Simulation summary

Task: estimate the r2SCAN result for interstitial oxygen diffusion in cubic trinickel aluminide in Pm-3m, no. 221 (highest saddle point along the three-dimensional migration path, O adjacent to 1 Al and 3 Ni) (remark: run without spin, though r2SCAN would give the crystal moments; rough, from a coarse k-mesh).
Answer: relaxation volume ΔV_rel 11.4 Å³

Task: estimate the r2SCAN ΔSCF on HSE06 geometries result for an O atom (bonded to 2 Si at 1.63 to 1.64 Å with an angle of 129°; 6.0 Å into the amorphous SiO2 from the interface) in a stack of a-Hf0.5Zr0.5O2-coated a-SiO2 (remark: atoms' shifts narrowly missed their lab check; one small model of the interface; includes this model's interface dipole).
Answer: O 1s core-electron binding energy shift (ΔCEBE), with the a-Hf0.5Zr0.5O2 interior average set to zero 1.87 eV